Calculated properties

orthorhombic Be2PN3 (space group Cmc21), +1.5% uniaxial strain parallel to [001] by GGA-PBEsol => total (electronic + ionic) dielectric constant 9.0